CaY₃Pd₁₂ (P4/mmm, No. 123) by r²SCAN => electrons per atom (filled shells, Y 4d) 2.0, band centre from the Fermi level (filled shells, Y 4d) -2.79 eV, electrons per atom (filled shells, Pd 4d) 9.4, band centre from the Fermi level (filled shells, Pd 4d) -2.45 eV
La₄GeSe₃ (I4/mmm, No. 139) by r2SCAN+rVV10 => electrons per atom (filled shells, La 5d) 2.0, electrons per atom (filled shells, La 4f) 0.2, band centre from the Fermi level (filled shells, La 4f) -2.24 eV, electrons per atom (filled shells, Ge 4s) 1.3, band centre from the Fermi level (filled shells, Ge 4s) -7.84 eV, electrons per atom (filled shells, Ge 4p) 3.0